Simulation summary

Al(CH3CH(CH2)CH3)2I on Al-terminated γ-TiAl(110) by rev-vdW-DF2 (remark: some starts fell apart, so it may be short-lived) → zero-point energy change on adsorption -0.01 eV, net Bader charge on the adsorbate -0.97 e, work function change on adsorption (one adsorbate per 1.83 nm²) -0.01 eV, highest harmonic wavenumber of the adsorbate 3002 cm-1
gaseous ZrClI⁻, doublet, anion of: chloroiodozirconium by ωB97X-D3(BJ) (remark: a ground state's spin is unsure) → zero-point energy 0.037 eV
an extra La atom in hydrogenated amorphous silicon nitride (SiN:H) with 20% H, charge +1, mean over cells' lowest sites by r²SCAN (remark: the glass is a bond-switching model; the guest binds to a flaw of the glass in some cells) → Bader charge of La 2.08 e, net spin moment 0 μB
α-Al2O3, sulfur substitutional on oxygen, spin-polarized, total moment 1 μB at charge state +1 and 0 μB at charge state 0 by HSE06 (remark: one charge is never the lowest (negative U); such values missed their lab check) → emission width at 0 K (electron capture at charge +1) 0.74 eV
Hf(NEtMe)4 adsorbed on amorphous SiO2 with 4.1 F per nm², associative (non-dissociative) adsorption at 0.69 nm⁻² by r²SCAN+rVV10 (remark: not checked against measurements; one small patch, and a learned potential made the glass; the surface is metastable, as it has a lower form) → adsorption energy (negative if bound) -1.40 eV
Ti-segregated Cu(111)/wz-AlN(000-1) coincidence interface, N-terminated, A = 0.72 nm² per solute, coincidence lattice of 13:9 surface meshes, azimuthal rotation 13.9°, AlN strained by -2.2% and -2.2% by PBEsol (remark: the same calculation in r2SCAN missed its lab check; an idealized interface, with no sites tried inside the AlN; the fracture surfaces are metastable; the conductor would break within itself first) → Rice-Wang change in the work of separation per solute atom (negative if embrittling) (solute on the Cu fracture surface) 1.69 eV
ethylenediamine-promoted aqueous Si-C bond breaking by H2O in the SiF3-CH3 cluster model of low-k carbon-doped oxide, 3 extra explicit H2O, [etchant] = 1 M, associative pathway by ωB97M-V/C-PCM//B3LYP-D4 (remark: this method missed its lab check) → Gibbs energy of the reactant complex relative to the separated reactants (25 °C) 37.6 kJ/mol, Gibbs energy of the first intermediate relative to the separated reactants (adduct, 25 °C) -23.4 kJ/mol, Gibbs energy of the second transition state relative to the separated reactants (Si-O forms and H transfer, 25 °C) 24.9 kJ/mol, Gibbs energy of the second intermediate relative to the separated reactants (adduct, 25 °C) 28.9 kJ/mol, Gibbs energy of the third transition state relative to the separated reactants (Si-C breaks and H transfer, 25 °C) 117.3 kJ/mol, Gibbs energy of the product complex relative to the separated reactants (25 °C) -122.3 kJ/mol
hydroxylated wurtzite ZnO(0001) with 5.6 bridging OH per nm², in which 0.9 OH per nm² have been swapped for Br, reaction OH(surface) + HBr(g) → Br(surface) + H2O(g), 1.08 nm² surface cell by rev-vdW-DF2//r²SCAN+rVV10 (remark: not checked against measurements; a rebuilt layer, which a real surface needn't reach; the polar slab has an unscreened field) → mean reaction energy (from zero up to this coverage) -1.36 eV
the reaction Ru(C2H5)Cp(CO)2* → Ru(CH3CH)Cp(CO)2* + H* on Ru(0001) precovered with 1.3 (Cp) per nm², 1.59 nm² cell by harmonic transition-state theory on optB88-vdW//rev-vdW-DF2 (remark: the same calculation in rev-vdW-DF2 missed its lab check on clean surfaces' barriers; may be too fast, as any rise to the separated fragments isn't counted) → log10 of the forward rate constant in s⁻¹ (200 °C) 9.8, log10 of the forward rate constant in s⁻¹ (300 °C) 10.3, log10 of the forward rate constant in s⁻¹ (400 °C) 10.7, log10 of the reaction probability per collision from the gas (300 °C, if the layer doesn't block it) 0.0
zinc-blende GaN co-doped with 2.08% Zn on the cation sublattice and 2.08% O on the anion sublattice, zero stress, one Ga47ZnN47O special quasirandom structure (SQS) by r²SCAN+rVV10 → effective coordination number of O 3.8, mean bond length of O 1.994 Å
gaseous Ta(CF3)F4⁻, doublet, anion of: tetrafluoro(trifluoromethyl)tantalum by ωB97X-D3(BJ) → zero-point energy 0.557 eV
P21/c Hf0.5Zr0.5O2 co-doped with 12.5% Al on the cation sublattice and 6.25% F on the anion sublattice, zero stress, one Hf14Zr14Al4O60F4 special quasirandom structure (SQS) by r²SCAN+rVV10 (remark: not checked against measurements) → Hill bulk modulus 209 GPa, Hill shear modulus 88 GPa
isolated neutral Sr–Zr atom pair, lowest-energy electronic solution found, vs. two non-interacting atoms by scalar-relativistic LDA (remark: not checked against measurements) → interaction energy (0.7 Å apart) 748.3 eV, interaction energy (0.8 Å apart) 473.2 eV, interaction energy (0.9 Å apart) 306.3 eV, interaction energy (1 Å apart) 200.2 eV, interaction energy (1.1 Å apart) 132.2 eV, interaction energy (1.2 Å apart) 87.97 eV
AlMe3 adsorbed on bare tetragonal SrTiO3(001), TiO2-ended, coverage 0.83 per nm², intact by rev-vdW-DF2//r²SCAN+rVV10 (remark: not checked against measurements; the real surface's reconstruction is left out; counts from the monomer, though the vapour can be largely dimers; at best metastable, as a reacted form is lower in r2SCAN+rVV10) → adsorption energy (negative if bound) -2.03 eV
an O vacancy with added F near the interface of amorphous Al2O3 on amorphous InGaZn4O7, 0.2 Å into the amorphous InGaZn4O7 from interface 2 by r²SCAN (remark: one site in one model; a lower structure may be missing; includes a wider rearrangement of the stack; not checked against measurements) → binding energy (positive if bound) relative to interstitial F 7.0 Å into the amorphous InGaZn4O7 (Fermi level at the VBM of amorphous InGaZn4O7) 1.77 eV, binding energy (positive if bound) relative to interstitial F 7.0 Å into the amorphous InGaZn4O7 (Fermi level at mid-gap of amorphous InGaZn4O7) 1.77 eV, binding energy (positive if bound) relative to interstitial F 7.0 Å into the amorphous InGaZn4O7 (Fermi level at the CBM of amorphous InGaZn4O7) 1.77 eV
isolated neutral Ne–Mg atom pair, lowest-lying state found, central collision (b = 0), energy in the centre-of-mass frame by scalar-relativistic CCSD(T) (remark: not checked against measurements) → distance of closest approach (at 1 eV) 1.909 Å, distance of closest approach (at 3 eV) 1.529 Å, distance of closest approach (at 10 eV) 1.243 Å, distance of closest approach (at 30 eV) 1.018 Å, distance of closest approach (at 100 eV) 0.778 Å, distance of closest approach (at 300 eV) 0.515 Å
acid attack by aqueous H3O⁺ on the silicon nitride model cluster SiF3-NH2 with hydrolysis of its Si–N bond, 3 extra explicit H2O, [etchant] = 1 M, associative pathway by ωB97M-V/SMD//B3LYP-D4 (remark: this method missed its lab check; a structure keeps a stray imaginary mode; probably too high, as the hydronium must stay beside the bond) → Gibbs energy of the third transition state relative to the separated reactants (H transfer, 25 °C) -12.0 kJ/mol
H-transfer step from adsorbed CCHCHCHC to the Rh(211) surface, CCHCHCHC* → CCHCHCC* + H* by r²SCAN+rVV10//rev-vdW-DF2 (remark: not checked against measurements; the slab's lower magnetic state isn't used) → reaction energy (each species adsorbed separately) 0.30 eV
amorphous HfO2 with 6.7 OH per nm², carrying the product of O-H* + MoO2Cl2 → O-MoO2Cl* + HCl, reaction MoO2Cl* + H2 → MoHO2* + HCl, at a gas pressure of 10 Pa, in a 1.19 nm² simulation cell by transition-state theory on ωB97M-V//r²SCAN+rVV10 (remark: not checked against measurements; no saddle was found; one patch of a glass that a learned potential made) → log10 of the net rate per site in s⁻¹, ignoring competing reactions (150 °C) -12.8, log10 of the net rate per site in s⁻¹, ignoring competing reactions (250 °C) -9.7, log10 of the net rate per site in s⁻¹, ignoring competing reactions (350 °C) -7.6, log10 of the net rate per site in s⁻¹, ignoring competing reactions (450 °C) -6.0
TiAl3 (I4/mmm), interstitial O, another low site, O next to 1 Ti and 4 Al, 1.83 Å from the nearest ideal Ti site by r²SCAN (remark: rough, from a coarse k-mesh) → relaxation volume 5.1 Å³
reactant complex of the gas-phase abstraction Ru(cymene)(tmm) + H → Ru(cyclo[C(CH(CH3)2)CHCHC(CH2)CHCH])(tmm) + H2, doublet; cymene: p-cymene, tmm: trimethylenemethane by PW6B95-D3(BJ)//ωB97X-D3(BJ) (remark: not checked against measurements) → enthalpy at 298 K relative to the separated reactants -0.1 kJ/mol
gas-phase dissociative ionization e⁻ + MoO2Cl(OEt) → MoO2(OEt) + Cl⁺ + 2 e⁻ by PBE0-D3(BJ)//ωB97X-D3(BJ) (remark: not checked against measurements) → thermochemical threshold energy at 0 K 17.26 eV
amorphous InGaZnO4, O atom (bonded to 3 In; 3.42 Å from the defect) at an O vacancy holding one H (charge +1; as H on metal; the missing O was bonded to 3 In and 1 Zn; nearest metals Zn at 1.8 Å, In at 2.1 Å, In at 2.4 Å, In at 2.5 Å and Ga at 3.6 Å) by HSE06 on r²SCAN geometries (remark: such values missed their lab check; a learned potential made the glass) → quadrupole coupling C_Q of ¹⁷O 5.05 MHz
wet-etch reaction in which HF2⁻(aq) splits the Si-Cl bond at a residual Cl site of SiO2 represented by the cluster Si(OSiH3)3-Cl, 3 extra explicit H2O, [etchant] = 1 M, associative pathway by ωB97M-V/SMD//B3LYP-D4 (remark: this method missed its lab check) → electronic energy of the reactant complex relative to the separated reactants -31.7 kJ/mol, electronic energy of the first transition state relative to the separated reactants (Si-F forms) -38.5 kJ/mol, electronic energy of the intermediate relative to the separated reactants (adduct) -66.6 kJ/mol, electronic energy of the second transition state relative to the separated reactants (Si-Cl breaks) -55.2 kJ/mol, electronic energy of the product complex relative to the separated reactants -120.7 kJ/mol